Q: What does r2SCAN give for Ta$_{2}$MnB$_{4}$ [Immm, no. 71]?
A: The ΔE$_{f}$ is -0.6 eV per atom.

Task: estimate the HSE06 result for NiV$_{11}$O$_{18}$ [P1, no. 1].
Answer: ΔE$_{f}$ -2.7 eV per atom

Q: What does r2SCAN give for Y$_{4}$ZrSi [C2/m, no. 12]?
A: The ΔE$_{f}$ is -0.3 eV per atom.

Task: estimate the r2SCAN+U result for ZnNiFeInO$_{5}$ [P3m1, no. 156].
Answer: ΔE$_{f}$ -1.6 eV per atom

Q: What does r2SCAN+U give for Ni3MnFe2O8 [Imma]?
A: The ΔE$_{f}$ is -1.6 eV per atom.

Q: What does r2SCAN+rVV10 give for Cs$_{8}$MnGa$_{7}$O$_{16}$(OH)$_{4}$ [P1, no. 1]?
A: The ΔE$_{f}$ is -1.8 eV per atom.

Task: estimate the r2SCAN result for zinc-blende copper(I) chloride [F$\bar{4}$3m, no. 216].
Answer: ΔE$_{f}$ -0.6 eV per atom
In experiments on CuCl (F-43m), the formation enthalpy is -137.2 kJ/mol.

Task: estimate the r2SCAN result for SrMo2O6 [P4/mmm].
Answer: ΔE$_{f}$ -2.5 eV per atom

Task: estimate the r2SCAN+rVV10 result for BaTeO$_{2}$(SO$_{4}$) [P2$_{1}$, no. 4].
Answer: ΔE$_{f}$ -2.0 eV per atom

Q: What does r2SCAN+rVV10 give for tellurium trioxide [R$\bar{3}$c, no. 167]?
A: The ΔE$_{f}$ is -1.0 eV per atom.
When it is measured, the formation enthalpy is -348 kJ/mol (298 K).

Task: estimate the r2SCAN result for ZrNb$_{5}$C$_{5}$ [C2/m, no. 12].
Answer: ΔE$_{f}$ -0.7 eV per atom

Task: estimate the r2SCAN+U result for V$_{4}$(BO$_{4}$)(PO$_{4}$) [F$\bar{4}$3m, no. 216].
Answer: ΔE$_{f}$ -2.3 eV per atom

Task: estimate the r2SCAN result for LaFe4Al8 [P1].
Answer: ΔE$_{f}$ -0.3 eV per atom

Q: What does r2SCAN+rVV10 give for Zr2PON [Pbca]?
A: The ΔE$_{f}$ is -2.3 eV per atom.

Q: What does r2SCAN give for Ca$_{2}$PtGeP$_{4}$ [P1, no. 1]?
A: The ΔE$_{f}$ is -0.9 eV per atom.

Task: estimate the r2SCAN result for ordered CuI$_{0.5}$Br$_{0.5}$ [I$\bar{4}$2d, no. 122].
Answer: ΔE$_{f}$ -0.3 eV per atom